| crystal | symmetry | system | functional | remark | result |
|---|---|---|---|---|---|
| wurtzite zinc(II) oxide | #186 | copper substitutional on zinc neighboring a fluorine substitutional on oxygen, charge +1, spin 1/2, about Cs symmetry, nucleus: Zn with 4 O at 1.96 to 2.00 Å, 3.1 Å from the atom with the most spin, mean of 2 alike | HSE06 | - | ⁶⁷Zn quadrupolar coupling constant C<sub>Q</sub> 4.68 MHz; η 0.52; site spin magnetisation (Voronoi-cell integration) 0.000 electrons; atomic d spin population ρ<sub>d</sub> (PAW sphere) 0.001 electrons |
| InGaZnO<sub>4</sub> (IGZO) | #10 | lithium substitutional on zinc neighboring a nitrogen substitutional on oxygen, Ga and Zn ordered in rows, charge +1, spin 1/2, on the O site with 2 Ga and 2 Zn at a mean 2.03 Å, about C1 symmetry, nucleus: Zn with 4 O at 1.95 to 2.21 Å, 2.34 Å from the atom with the most spin | PBEsol on HSE06 geometries | this charge is never the stable one | ⁶⁷Zn quadrupolar coupling constant C<sub>Q</sub> 28.6 MHz; site spin magnetisation (Voronoi-cell integration) 0.048 electrons |